Q: What does LAK on r2SCAN geometries give for a Ga atom (bonded to 4 O; 3.30 Å from the defect) at interstitial H (charge +1; as a hydroxyl; nearest metals Zn at 2.3 Å, Ga at 2.4 Å, Zn at 2.8 Å, Ga at 3.0 Å and Ga at 3.1 Å) in gallium zinc oxide (amorphous, 2 Ga per 1 Zn) (remark: such values missed their lab check; a learned potential made the glass; the sign means little, as η is near 1)?
A: The quadrupole coupling C_Q of ⁷¹Ga is 9.7 MHz.

Q: What does HSE06 on r2SCAN geometries give for a Ga atom (bonded to 4 O at 1.82 to 1.88 Å) (the lower in coupling of 2 such) in gallium zinc oxide (amorphous, 5 Ga per 1 Zn) (defect-free quenched configuration #5) (remark: such values missed their lab check; a learned potential made the glass)?
A: The quadrupole coupling C_Q of ⁷¹Ga is -9.2 MHz.

Q: What does LAK on r2SCAN geometries give for a Ga atom (bonded to 4 O; to 5 O without the defect; 3.94 Å from the defect) at an O vacancy (charge 0; the missing O was bonded to 1 In and 2 Ga; nearest metals In at 1.4 Å, Ga at 1.5 Å, Ga at 2.5 Å, In at 3.4 Å and Ga at 3.6 Å) in amorphous In-Ga oxide (In:Ga = 1:5) (remark: such values missed their lab check; a learned potential made the glass)?
A: The quadrupole coupling C_Q of ⁷¹Ga is -12.8 MHz.

Task: estimate the LAK on r2SCAN geometries result for a Ga atom (bonded to 4 O; 3.39 Å from the defect) at interstitial H (charge -1; as H on metal; nearest metals Ga at 1.7 Å, Ga at 1.9 Å, Ga at 2.8 Å, Ga at 3.2 Å and Ga at 3.3 Å) in am-Ga2O3 (remark: such values missed their lab check; a learned potential made the glass; usually not the lowest form at this charge).
Answer: quadrupole coupling C_Q of ⁷¹Ga -15.1 MHz

Task: estimate the LAK on r2SCAN geometries result for a Ga atom (bonded to 4 O; 1.99 Å from the defect) at an O vacancy (charge +2; the missing O was bonded to 2 In and 1 Ga; nearest metals Ga at 2.0 Å, In at 2.3 Å, In at 2.6 Å, Ga at 2.9 Å and Ga at 3.7 Å) in amorphous In-Ga oxide (In:Ga = 2:1) (remark: such values missed their lab check; a learned potential made the glass).
Answer: quadrupole coupling C_Q of ⁷¹Ga -13.5 MHz

Task: estimate the r²SCAN result for a Ga atom (bonded to 4 O at 1.81 to 1.89 Å) (the highest in coupling of 4 such) in amorphous oxide with a metal composition of In:Ga:Zn = 1:4:1 (defect-free quenched configuration #3) (remark: such values missed their lab check; a learned potential made the glass).
Answer: quadrupole coupling C_Q of ⁷¹Ga 23.0 MHz and field-gradient asymmetry η 0.87

Task: estimate the r²SCAN result for a Ga atom (with a share of the trapped electrons; neighbours O at 1.82, 1.87 and 1.99 Å; nearest metal Zn at 2.62 Å; 1.5 Å from the defect) at an O vacancy with one H 2.2 Å away (charge -1; as H on metal; the missing O was bonded to 1 Ga and 3 Zn; the metals nearest to the vacant site are Ga at 1.5 Å, Zn at 1.7 Å, Zn at 1.8 Å, Zn at 2.0 Å and Ga at 3.3 Å) in amorphous Ga-Zn oxide (Ga:Zn = 1:1) (remark: such values missed their lab check; a learned potential made the glass; metals trap two of the electrons).
Answer: quadrupole coupling C_Q of ⁷¹Ga 25.8 MHz and field-gradient asymmetry η 0.29

Task: estimate the LAK on r2SCAN geometries result for a Ga atom (bonded to 6 O; 3.63 Å from the defect) at an O vacancy holding one H (charge -1; as H on metal; the missing O was bonded to 1 In and 2 Ga; nearest metals Ga at 1.8 Å, In at 2.1 Å, Ga at 2.4 Å, In at 3.0 Å and Ga at 3.6 Å) in indium gallium oxide (amorphous, 1 In per 2 Ga) (remark: such values missed their lab check; a learned potential made the glass; it may ionize in a larger cell; metals trap two of the electrons, and in HSE06 such forms are almost never as stable as charge +1).
Answer: quadrupole coupling C_Q of ⁷¹Ga 13.4 MHz